Task: estimate the r²SCAN result for a C_O-V_O pair in HfO₂ (space group Pca2₁, orthorhombic) (charge -4, at a 3-fold site of O, C1 symmetry, atom: the defect's C, with 4 Hf as neighbours).
Answer: on-site force constant along the stiffest axis (all other atoms fixed) 28.6 eV/Å², middle eigenvalue of the on-site force-constant matrix with all other atoms held fixed 22.8 eV/Å² and on-site IFC (softest axis, other atoms fixed) 9.36 eV/Å²